Computed values

With DFT (LDA), we obtain for a 60°-aligned WSe2 (bottom)/MoSe2 (top) heterobilayer with stacking order AbA-CbC (ABC notation starting at the bottom, uppercase for anion sites, common lattice imposed by strain, perpendicular applied field D/ε0, negative downward, structure not re-relaxed under the field) (remark: not checked against measurements) an energy relative to AbA BaB stacking at -2 V/nm of 36.03 meV per unit cell, an energy relative to AbA BaB stacking at -1 V/nm of 36.04 meV per unit cell, an energy relative to AbA BaB stacking at -0.4 V/nm of 36.03 meV per unit cell, an energy relative to AbA BaB stacking at 0 V/nm of 36.03 meV per unit cell, an energy relative to AbA BaB stacking at 0.4 V/nm of 36.02 meV per unit cell and an energy relative to AbA BaB stacking at 1 V/nm of 36.00 meV per unit cell.